- RuTe2 in Pa-3, I substituting for Te, 1 in 16: DFT (PBE) calculated E_LUMO − E_HOMO 0.000 eV
- YScN₂(010) in #12, 5.0 Å film: DFT (PBEsol) ionisation energy 3.1 eV
- PtS₂ (platinum disulphide) in #164, sheet, 1 layer: hybrid DFT (HSE06) CBM depth below vacuum 4.4 eV
- Sn₂GeTeSe₅, sheet: DFT (r2SCAN) formation enthalpy -0.2 eV atom⁻¹
- NbW2MoS8 in Pmm2, Br substituting for S (next to 2 Mo and 1 W), 1 in 32: DFT (r2SCAN) electronic density of states near the Fermi level (within about 0.4 eV) 0.185 states/eV per atom
- ordered PbS₀.₈Se₀.₂ in #12, Se(S)× (site 2 of 2), 30-atom cell, from the pure elements: WC (remark: doubtful: it includes the strain energy of another functional's geometry) defect formation enthalpy ΔHf 0.3 eV
- TaNbCS in Imm2: MACE-MPA-0 (machine-learned potential) formation enthalpy -0.5 eV atom⁻¹
- Al₂Ga₄Se₅S, sheet: DFT (PBEsol) ⟨dNN⟩ 2.402 Å, separation of the outermost nuclei along the surface normal 4.879 Å, length of lattice vector a 6.433 Å, unit-cell parameter b 6.436 Å, average distance from Al to its 4 nearest neighbors 2.428 Å, average distance from Ga to its 4 nearest neighbors 2.466 Å
- ordered InP₀.₈As₀.₂(100) in #44, 4.2 Å film: DFT (PBE) surface energy per unit area 0.4 J/m2
- Pr₂O₃ (dipraseodymium trioxide) in #164, (0001)-oriented surface, 5.9 Å film: DFT (PBE) net spin moment 0.8 μ_B/atom
- K₃B₂Nb₃O₁₂ in #157, Ba(K), 1 in 6: DFT (r2SCAN) (remark: doubtful: two programs disagree under PBEsol) length of lattice vector a 8.851 Å, c lattice constant 3.905 Å
- 4H-SiC in P63mc, Al substituting for Si (site 1 of 2), 1 in 16: DFT (PBE) length of lattice vector a 3.100 Å, c lattice constant 10.19 Å, mean dopant-site bond length (CN = 4) 1.985 Å, ΔV/V (per-atom volumes) 1.008 %
- YScTa₂O₈ in #3: DFT (r2SCAN) (remark: doubtful) electron effective mass m* 1.88 m₀
- Pt2Al3, (10-10) film, about 11 Å thick: DFT (LDA) electronic density of states near the Fermi level (within about 0.2 eV) 0.289 states/eV per atom
- TiS₂ (titanium disulphide) in #164, sheet, 4 layers: DFT (LDA) electronic density of states near the Fermi level (within about 0.2 eV) 0.201 states/eV per atom
- ordered PbS₀.₄Se₀.₆(110) in #12, 16.4 Å film: DFT (PBE) surface energy per unit area 0.3 J/m2
- ZrS₃ (zirconium trisulphide), sheet: DFT (LDA) hole effective mass (harmonic mean over directions) 0.481 m₀, average in-plane Young's modulus of the sheet 97.15 N/m
- rock-salt NaCl(110), 12.1 Å film: MS2 CBM depth below vacuum 1.6 eV; vs experimental value: NaCl (Fm-3m): electron affinity 0.5 eV (single crystal, from Ag vacuum threshold minus Ag contact barrier, internal photoemission threshold)
- fluorite-type titanium(II) hydride(110), 13.9 Å film: DFT (r2SCAN) work function Φ 3.1 eV
- B3 titanium(IV) carbide(110), 6.7 Å film: DFT (LDA) ionisation energy 4.0 eV
- ordered W₀.₅Mo₀.₅O₃ in #99, W(Mo)×, 32-atom cell, from the pure elements: DFT (PBEsol) (remark: doubtful) defect formation enthalpy ΔHf -0.8 eV
- MoS2, P substituting for S in a sheet, 12.5% P: rSCAN (remark: doubtful) work function Φ 6.1 eV
- ordered ZnZr₀.₅Ti₀.₅O₃ in #12: rigid-ion Morse (force field) mean atomic volume 12 Å³ per atom
- ReAg₂Cl₆ in #148, V(Ag)×, 36-atom cell: r2SCAN+rVV10 net spin magnetic moment per cell 11 Bohr magnetons, highest spin moment of any atom 2.285 Bohr magnetons